First-principles data

When a tetragonal Pt-Cu-Ga compound Pt2CuGa(100) slab (I4/mmm) (9.9 Å thick) is calculated with r2SCAN+SOC, the WF is 4.94 eV.